ordered In0.5Ga0.5AlO3 (C2/c); TM (remark: doubtful: it includes the strain energy of another functional's geometry); ΔHf -2.38 eV atom⁻¹